Calculations on orthorhombic CaPbO3(1 0 0) surface (8.9 Å slab) with MS-B86bl (remark: doubtful: it includes the strain energy of another functional's geometry) yield a surface energy σ of 0.84 J m-2.
Calculations on Ti2CrIr (space group P4/mmm) with HSE06 (remark: doubtful: it includes the strain energy of another functional's geometry) yield a ΔEf of -0.40 eV per atom.
Calculations on Ag2PdF4(0 1 0) surface (space group P21/c) (4.4 Å slab) with PBEsol yield a valence band maximum below the vacuum level of 6.63 eV.
With BEEF-vdW, we obtain for a neutral Y vacancy (17-fold site) in Y3Ru2Al9 (space group Immm) (42-atom cell, from the pure elements) (remark: doubtful: it includes the strain energy of another functional's geometry) a defect formation enthalpy ΔHf of 4.11 eV.
Calculations on Na12P4SbSe15 (space group R3m) with PBEsol yield a largest local spin magnetic moment μ_spin of 0.251 μ_B.
With r2SCAN, we obtain for CaBiO2I (space group I4mm) an a-axis length of 3.994 Å and a c of 13.51 Å.
With HSE06, we obtain for the (10-10) surface of Ti6SnSb2 (space group P-62m) (6.2 Å film) a near-Fermi-level density of states (DOS, window half-width ≈ 0.2 eV) of 0.870 states/eV per atom.
With HSE06, we obtain for NbRu3Ge2 (space group P4/mmm) a computed Eg of 0.00 eV.
Calculations on PbSnTe2(11-20) surface (space group R3m) (8.8 Å slab) with vdW-DF2 (remark: doubtful: it includes the strain energy of another functional's geometry) yield a surface energy σ of 0.28 J m-2.
Calculations on Hf2RuAu6 (space group C2/m) with HLE17 yield a near-Fermi-level density of states (DOS, window half-width ≈ 0.2 eV) of 0.411 states/eV per atom.
With r2SCAN, we obtain for a neutral Ge vacancy (site 2 of 11) in Ge11Si5 (space group P3m1) (48-atom cell) an average nearest-neighbor outward relaxation at the defect site of -0.377 Å and a maximum atomic displacement in the host lattice of 0.436 Å.
With HSE06, we obtain for YLu2Sc3Pd6 (space group Immm) a near-Fermi-level density of states (DOS, window half-width ≈ 0.4 eV) of 0.501 states/eV per atom and a formation energy referenced to the Fm-3m phases of YScPd2 and LuScPd2 of 0.607 meV/atom.
With r2SCAN, we obtain for Zr10Ga6N(11-20) surface (space group P-31m) (8.1 Å slab) a near-Fermi-level density of states (DOS, window half-width ≈ 0.2 eV) of 0.991 states/eV per atom.
With PET-OMAD-S (machine-learned potential), we obtain for MgHgZn4Te6 (space group P3m1) an elastic tensor component C44 of 14.92 GPa and a νH of 0.324.
With r2SCAN, we obtain for the (001) surface of ZrNiGe (space group Pnma) (14.6 Å film) a near-Fermi-level density of states (DOS, window half-width ≈ 0.2 eV) of 0.503 states/eV per atom.
With r2SCAN, we obtain for AuCu2Sn3(11-20) surface (space group R-3) (7.3 Å slab) a surface energy σ of 0.81 J m-2.
With MACE-MPA-0 (machine-learned potential), we obtain for neutral antisite As on the Al sublattice (As(Al)) in ordered In0.75Al0.25As0.5Sb0.5 (space group Fmm2) (32-atom simulation cell, with respect to the elemental phases) a defect formation enthalpy ΔHf of 1.47 eV.
With r2SCAN, we obtain for TiCoPt2Al2 (space group Pm) a cell volume per atom of 14.0 Å³ per atom.
With vdW-DF3-opt2, we obtain for Sc2Ge (space group P4/nmm) a near-Fermi-level density of states (DOS, window half-width ≈ 0.2 eV) of 0.789 states/eV per atom.
With PBEsol+D3(BJ), we obtain for SrAg2GaGe(1 0 0) surface (space group I4mm) (4.5 Å slab) a computed Eg of 0.00 eV.
With PBEsol, we obtain for a Se-for-Ti substitution (Se(Ti)) in antiferrodistortive SrTiO3 (1 out of 8) a substitutional energy of 8.39 eV.
With HSE06, we obtain for the (100) surface of Cs3VO2S2 (space group Imm2) (16.3 Å film) a computed Eg^dir of 3.294 eV.
With PET-OMat-S (machine-learned potential), we obtain for VPt4(1 1 0) surface (space group I4/m) (13.0 Å slab) a surface energy σ of 2.06 J m-2.
With HSE06, we obtain for Ta2Mn3Si (space group P63/mmc) (remark: doubtful: it includes the strain energy of another functional's geometry) a ΔEf of 0.15 eV per atom.